## amorphous InGaZnO$_{4}$ (a-InGaZnO$_{4}$), O atom (of a hydroxyl; neighbours Ga at 1.98 Å (which has 5 O), In at 2.21 Å (5 O), In at 2.54 Å (6 O); H at 0.975 Å; 0.98 Å from the defect) at interstitial H (charge +1; as a hydroxyl; nearest metals Ga at 2.5 Å, In at 2.7 Å, In at 2.8 Å, Ga at 3.1 Å and In at 3.1 Å)
LAK ΔSCF on r²SCAN geometries results
remark: a learned potential made the glass; without the cell's charged background, about 0.2 eV higher per unit of positive charge
O 1s BE shift vs. mean O BE of the defect-free film: 2.13 eV